DFT results

With r²SCAN molecular dynamics, we obtain for one impact of a neutral 6.8 eV Xe atom on clean Pt(111) surface (polar angle of incidence 30°, impact parameters of 1.11 Å and 1.77 Å with respect to two first-layer Pt atoms, surface temperature 0 K, depth counted downward from the top host atom) (remark: one trajectory, not a mean) a depth of the projectile at t = 159.7 fs of -1.83 Å, a depth of the projectile at t = 201.7 fs of -2.37 Å, a depth of the projectile at t = 237.7 fs of -2.89 Å, a depth of the projectile at t = 309.7 fs of -3.93 Å and a depth of the projectile at t = 345.7 fs of -4.43 Å.
Calculations on one impact of a neutral 8 eV He atom on clean W(100) surface (normally incident, aimed 1.08 Å from a top-layer W atom and 1.44 Å from one 1.5 Å deep, substrate temperature 0 K, depths relative to the highest substrate atom, negative above it) with r²SCAN molecular dynamics (remark: one trajectory, not a mean) yield a depth of the projectile at t = 0.7 fs of -3.32 Å, a depth of the projectile at t = 4 fs of -2.67 Å, a depth of the projectile at t = 7.3 fs of -2.02 Å, a depth of the projectile at t = 10.7 fs of -1.37 Å, a depth of the projectile at t = 14.7 fs of -0.76 Å and a depth of the projectile at t = 19.2 fs of -0.44 Å.
With r²SCAN molecular dynamics, we obtain for one impact of a neutral 42 eV Ar atom on (0001) surface of graphite (impact along the surface normal, target point offset 0.1 Å from the center of the largest top-layer opening, initial lateral distances 1.32 and 1.36 Å to top C atoms, substrate temperature 0 K, depths referenced to the highest host atom, positive inward) (remark: one trajectory, not a mean) a depth of the projectile at t = 0.9 fs of -3.17 Å, a depth of the projectile at t = 5.5 fs of -2.52 Å, a depth of the projectile at t = 10.1 fs of -1.87 Å, a depth of the projectile at t = 15.2 fs of -1.23 Å, a depth of the projectile at t = 17.7 fs of -0.99 Å and a depth of the projectile at t = 24.9 fs of -0.55 Å.
With r²SCAN molecular dynamics, we obtain for one impact of a neutral 50 eV Ar atom on a-Si$_3$N$_4$ with F and NH after structural rearrangement (incident along the normal, on a line that passes 1.77 Å from H 0.7 Å above the top and 1.30 Å from N at the top, slab at 0 K, depths below the host's highest atom, negative above it) (remark: one trajectory, not a mean; a learned potential made the glass) a depth of the projectile at t = 25 fs of 0.19 Å, a depth of the projectile at t = 33.1 fs of 0.55 Å, a depth of the projectile at t = 58.3 fs of 0.79 Å, a depth of the projectile at t = 100.8 fs of 0.25 Å, a depth of the projectile at t = 157.3 fs of -1.52 Å and a depth of the projectile at t = 190.2 fs of -2.72 Å.
With r²SCAN molecular dynamics, we obtain for one impact of a neutral 35 eV Ar atom on Si(100)-(2×1):Cl with one Cl per dimer Si atom (incident along the normal, aimed at a point 0.1 Å from the highest atom, which is Cl, on a line that passes 0.10 Å from Cl 1.9 Å above the top and 0.67 Å from Si at the top, slab at 0 K, depths below the host's highest atom, negative above it) (remark: one trajectory, not a mean) a depth of the projectile at t = 1 fs of -5.61 Å, a depth of the projectile at t = 6 fs of -4.96 Å, a depth of the projectile at t = 11 fs of -4.31 Å, a depth of the projectile at t = 16.2 fs of -3.67 Å, a depth of the projectile at t = 21.4 fs of -3.18 Å and a depth of the projectile at t = 26 fs of -2.99 Å.
Calculations on one impact of a neutral 5 eV H atom on amorphous SiO$_2$ slab bearing 1.4 free OH groups per square nanometer (perpendicular impact on a slab at 0 K, lateral offsets of 0.34 Å from O lying 0.6 Å below the uppermost host atom and 1.46 Å from Si lying 1.2 Å below it, depth negative above that atom) with r²SCAN molecular dynamics (remark: one trajectory, not a mean; a learned potential made the glass) yield a depth of the projectile at t = 12.4 fs of -0.18 Å, a depth of the projectile at t = 14.7 fs of -0.38 Å, a depth of the projectile at t = 17 fs of -0.57 Å and a depth of the projectile at t = 19.3 fs of -0.77 Å.
Calculations on one impact of a neutral 35 eV Ar atom on bare monoclinic HfO2(-111) (incident along the normal, aimed at a point 0.1 Å from the highest Hf atom, on a line that passes 1.69 Å from O at the top and 0.10 Å from Hf 0.9 Å below the top, slab at 0 K, depths below the host's highest atom, negative above it) with r²SCAN molecular dynamics (remark: one trajectory, not a mean) yield a depth of the projectile at t = 1 fs of -3.52 Å, a depth of the projectile at t = 6 fs of -2.87 Å, a depth of the projectile at t = 11 fs of -2.22 Å, a depth of the projectile at t = 16 fs of -1.57 Å, a depth of the projectile at t = 21.2 fs of -0.93 Å and a depth of the projectile at t = 26.2 fs of -0.52 Å.
With r²SCAN molecular dynamics, we obtain for one impact of a neutral 25 eV Ar atom on Mo(110), with half a layer of O in threefold hollows (2×1) (incident along the normal, aimed at a point 0.1 Å from the highest Mo atom, on a line that passes 1.77 Å from O 1.1 Å above the top and 1.78 Å from O 1.1 Å above the top, slab at 0 K, depths below the host's highest atom, negative above it) (remark: one trajectory, not a mean) a depth of the projectile at t = 41.1 fs of -1.74 Å, a depth of the projectile at t = 51.9 fs of -2.21 Å, a depth of the projectile at t = 62.2 fs of -2.70 Å, a depth of the projectile at t = 72.6 fs of -3.19 Å, a depth of the projectile at t = 93.2 fs of -4.17 Å and a depth of the projectile at t = 103.5 fs of -4.67 Å.